PBEsol on HSE06 geometries predicts that Al on Zr's site next to Cl on O's site in monoclinic ZrO2 [P21/c] (charge -1, spin 1/2, on the O site with 3 Zr at a mean 2.09 Å, about C1 symmetry, nucleus: Cl with 1 Al at 2.33 Å and 2 Zr at 2.52 to 2.53 Å, part of the defect, 2.52 Å from the atom with the most spin) has a quadrupolar coupling constant CQ of chlorine-35 of -15.8 MHz and a Voronoi spin population of the atom of 0.009 electrons.